Calculated properties

orthorhombic Sc3P2 (space group #62) by r2SCAN -> bare intraband plasma frequency ħω_p 1.90 eV, unscreened plasma energy (minimum over polarisation directions) 1.36 eV, lowest plasmon excitation energy 17.04 eV, solar energy absorption of an opaque layer 57 %, fraction of daylight transmitted by a 10-nm-thick film 51 %, hyperbolic bandwidth 0.00 eV
W4Ni2C (space group Fd-3m) by r2SCAN -> C11 554 GPa, C12 217 GPa, C44 146 GPa
cubic ZrNi4Ru (space group #216) by r2SCAN -> smallest nickel–nickel separation d_min 2.35 Å, first-neighbor distance r(Ni–Ru) 2.78 Å, first-neighbor distance r(Zr–Ni) 2.79 Å
orthorhombic KPt2F11 (space group #72) by r2SCAN -> local magnetic moment on Pt 0.39 μB